Cu(111) (clean surface), ordered monolayer of the phosphonic acid C12H27O3P (R-PO(OH)2 → RPO3* + H2, R = dodecyl), 4.55 molecules per nm², 1 per cell by rev-vdW-DF2 (remark: this kind of calculation missed its lab check; such tilts were far too large) → cant angle of the chains from the surface normal 38 deg
W(110) (clean surface), ordered monolayer of the alcohol C12H26O (R-OH → RO* + ½ H2, R = dodecyl), 3.54 molecules per nm², 1 per cell by rev-vdW-DF2 (remark: this kind of calculation missed its lab check; such tilts were far too large) → cant angle of the chains from the surface normal 52 deg
clean α-Al2O3(0001) surface, ordered monolayer of the carboxylic acid C9H18O2 (R-COOH → RCOO* + H*, R = octyl, H* on a surface anion), 2.56 molecules per nm², 1 per cell by rev-vdW-DF2 (remark: this kind of calculation missed its lab check; such tilts were far too large) → cant angle of the chains from the surface normal 63 deg